Compound & Symmetry & Case & Functional & Remark & Equilibrium E_a for Ir-vacancy-assisted diffusion from the ground-state site, Ir-rich [eV] & Equilibrium activation energy for diffusion by the Ir vacancy mechanism, relative to its most stable site (O-rich limit) [eV] \\
\hline
IrO2 & P42/mnm & dissolved W, rich limits set by the pure elements or spontaneous vacancies, ignoring other compounds & RPBE on r²SCAN geometries & the same calculation in r2SCAN missed its lab check; this route is in doubt & 5.44 & 3.62 \\